At the LDA level, B1 TaC shows a density of states within about 0.2 eV of the Fermi level of 0.326 states/eV per atom and a mean Fermi velocity of 9.321 10⁵ m/s.